Compound & Symmetry & Case & Functional & Shortest Ge–Ge distance [angstrom] \\
\hline
Al$_{8}$GeP$_{7}$ & Cm & two dopants in close proximity & DFT-PBE & 3.107 \\